With GGA-PBE, we obtain for InScN$_{2}$ (C2/m) a B$_{0}$ of 182 GPa.
With GGA-PBE, we obtain for gamma titanium aluminide an average volume per atom of 16.2 Å^3/atom.
With GGA-PBEsol, we obtain for a substitutional B impurity at the C site in ZrHfC$_{2}$ (R$\bar{3}$m) (1 out of 32) (remark: doubtful: the k-mesh, or the interpolation on it, may be too coarse) an electronic density of states near the Fermi level (within about 0.4 eV) of 0.126 states/eV per atom.
With SevenNet-l3i5 (machine-learned potential), we obtain for a substitutional Bi impurity at the Cd site in Zn$_{3}$CdS$_{3}$Se (R3m) (1 out of 4) a substitution energy E$_{sub}$ of 1.43 eV.
With RPBE+D3, we obtain for the (010) surface of Na3AlGeSe (Ima2) (13.8 Å film) a calculated smallest valence-to-conduction band gap at the same k-point of 0.762 eV.
Calculations on a substitutional Ni impurity at the Cu site (next to 6 Al and 4 Co) in Al$_{2}$CuCo (Cmmm) (1 out of 9) with LDA yield a lattice parameter along the a axis of 4.898 angstrom, a cell parameter along the b axis of 8.419 angstrom, a cell length c of 7.919 angstrom, an average distance from the dopant site to its 10 nearest neighbors of 2.404 angstrom and a relative change in mean atomic volume of -0.298 %.
Calculations on the NiPdSi$_{2}$(0 1 0) surface (P2$_{1}$/m) (10.1 Å thick layer) with LDA yield a work function φ of 5.03 eV.
With GGA-PBE, we obtain for gallium niobate (GaNbO$_{4}$) (I$\bar{4}$m2) a calculated band gap E$_{g}$ of 1.79 eV.